DFT results

MgZnSn2O6 (space group R3) by r²SCAN+rVV10 => atomic volume 11.2 Å³ per atom
TiYB4 (space group Pmmm, no. 47), (1+1) SL by GGA-PBEsol => density of states within about 0.4 eV of the Fermi energy 0.238 states/eV per atom, G_VRH 186.6 GPa, isotropic Young's modulus in the Voigt–Reuss–Hill (VRH) scheme 430.5 GPa, ħω_p (directional average) 4.387 eV, bulk resistivity × MFP, directional mean 14.54 10⁻¹⁶ Ω m², Poisson's ratio from the Hill-averaged bulk and shear moduli 0.153